amorphous In-Zn oxide (In:Zn = 1:1), O atom (bonded to 2 In and 2 Zn; 2.66 Å from the defect) at interstitial H (charge +1; as a hydroxyl; nearest metals Zn at 2.5 Å, Zn at 2.5 Å, In at 2.7 Å, In at 3.0 Å and In at 3.0 Å) / DFT-r2SCAN (remark: not checked against measurements; a learned potential made the glass; without the cell's charged background, about 0.2 eV higher per unit of positive charge; with the core hole its sign may differ) / O 1s BE shift (initial state only) vs. mean O BE of the defect-free film 0.14 eV / change in the atom's initial-state O 1s binding energy on introducing the defect 0.07 eV